DFT results

| formula | space group | method | result | measured |
|---|---|---|---|---|
| LuAl₃O₆ | R3 | PBEsol | c13 102.8 GPa; c33 313.5 GPa; c44 103.6 GPa; νH 0.273; polycrystalline longitudinal sound velocity 7.510 km/s; vt (polycrystal) 4.199 km/s | - |
| Ca₃BAsO₃ | P6₃/mmc | PBE | c13 28.34 GPa; c33 94.50 GPa; c44 33.90 GPa | - |
| YSc₂AlN₄ | R3̄m | r²SCAN | c13 93.29 GPa; c33 450.9 GPa; c44 136.8 GPa; νH 0.235; polycrystalline longitudinal sound velocity 8.988 km/s; vt (polycrystal) 5.289 km/s | - |
| RbAgS | P4/nmm | PBEsol+D3(BJ) | c13 31.17 GPa; c33 66.99 GPa; c44 12.51 GPa; νH 0.314; polycrystalline longitudinal sound velocity 3.455 km/s; vt (polycrystal) 1.799 km/s | - |
| NiAs-type MoN | P63/mmc | PBE | c13 224.9 GPa; c33 571.5 GPa; c44 77.40 GPa | - |
| ZrTiPd₂Sn₂ | P4̄m2 | PBE | c13 90.10 GPa; c33 173.8 GPa; c44 57.73 GPa; νH 0.310; polycrystalline longitudinal sound velocity 4.889 km/s; vt (polycrystal) 2.565 km/s | - |
| YAlO₃ | R3̄ | LDA | c13 113.4 GPa; c33 288.3 GPa; c44 82.35 GPa; νH 0.329; polycrystalline longitudinal sound velocity 7.595 km/s; vt (polycrystal) 3.832 km/s | YAlO3 (perovskite structure, Pnma): longitudinal speed of sound 8.12 km/s (polycrystal), transverse speed of sound 4.57 km/s (polycrystal) |
| CSi9 | I-4 | GFN1-xTB (tight binding) | c13 79.31 GPa; c33 156.0 GPa; c44 69.95 GPa; νH 0.277; Vickers hardness (empirical model) 8.238 GPa; polycrystalline longitudinal sound velocity 8.807 km/s | - |
| hcp Al | P63/mmc | PBE | c13 54.15 GPa; c33 117.2 GPa; c44 14.30 GPa; νH 0.363; polycrystalline longitudinal sound velocity 6.300 km/s; vt (polycrystal) 2.920 km/s | Al (Fm-3m): transverse speed of sound 3.08 km/s (293 K, isotropic solid); Al (fcc, Fm-3m): Poisson's ratio 0.33; Al (phase not stated): longitudinal speed of sound 6.42 km/s (bulk (plate) velocity) |
| SnPtS₄ | P3̄m1 | rev-vdW-DF2 | c13 22.06 GPa; c33 29.25 GPa; c44 14.97 GPa; νH 0.240 | - |
| La₂PbHfO₆ | R3̄ | PBE+U | c13 38.54 GPa; c33 119.4 GPa; c44 37.79 GPa; νH 0.288; polycrystalline longitudinal sound velocity 4.415 km/s; vt (polycrystal) 2.407 km/s | - |
| HfWN₂ | P6̄m2 | PBE | c13 173.0 GPa; c33 433.8 GPa; c44 138.2 GPa; νH 0.272; polycrystalline longitudinal sound velocity 5.780 km/s; vt (polycrystal) 3.234 km/s | - |
| Cd₅HgS₃Se₃ | P3m1 | r²SCAN | c13 39.61 GPa; c33 87.44 GPa; c44 13.50 GPa; νH 0.370; polycrystalline longitudinal sound velocity 3.699 km/s; vt (polycrystal) 1.680 km/s | - |
| RbLiO | P6₃/mmc | optB88-vdW | c13 18.45 GPa; c33 93.99 GPa; c44 25.36 GPa; νH 0.224; polycrystalline longitudinal sound velocity 4.756 km/s; vt (polycrystal) 2.838 km/s | - |
| HgBe₂SeTe₂ | I4̄m2 | PBE | c13 39.70 GPa; c33 82.51 GPa; c44 33.47 GPa; νH 0.279; polycrystalline longitudinal sound velocity 3.791 km/s; vt (polycrystal) 2.100 km/s | - |
| Mg₃Zn₂O₅ | R3̄m | PBEsol | c13 90.66 GPa; c33 323.7 GPa; c44 75.38 GPa | - |
| Ag₂ClF | P4/mmm | PBE | c13 40.54 GPa; c33 89.00 GPa; c44 2.82 GPa; νH 0.440; polycrystalline longitudinal sound velocity 3.044 km/s; vt (polycrystal) 0.996 km/s | - |
| Mg2SnGeO6 | R3 | PBE | c13 95.29 GPa; c33 285.8 GPa; c44 93.59 GPa; νH 0.261; polycrystalline longitudinal sound velocity 7.494 km/s; vt (polycrystal) 4.264 km/s | - |
| MgZnSe₂ | P3m1 | PBE | c13 31.71 GPa; c33 89.27 GPa; c44 16.37 GPa | - |
| NbCrC | P3m1 | PBEsol | c13 135.7 GPa; c33 434.0 GPa; c44 88.64 GPa; directionally averaged bare plasma frequency 4.127 eV; basal-plane Drude plasma energy ħω_p 4.063 eV; bare c-axis plasma frequency ωp,c 4.253 eV | - |
| HgBe3S3Se | P3m1 | PBE | c13 38.50 GPa; c33 182.8 GPa; c44 36.61 GPa | - |
| GaBP₂ | R3m | PBE | c13 44.46 GPa; c33 265.7 GPa; c44 66.90 GPa; νH 0.205; Vickers hardness (empirical model) 11.46 GPa; polycrystalline longitudinal sound velocity 7.458 km/s | - |
| YBi₂O₄Cl | P4/mmm | r²SCAN | c13 31.64 GPa; c33 90.95 GPa; c44 23.35 GPa; νH 0.275; polycrystalline longitudinal sound velocity 4.197 km/s; vt (polycrystal) 2.337 km/s | - |
| Pb₄SnTe₅ | I4/mmm | PBEsol | c13 3.53 GPa; c33 121.1 GPa; c44 15.23 GPa; νH 0.238; polycrystalline longitudinal sound velocity 3.199 km/s; vt (polycrystal) 1.877 km/s | - |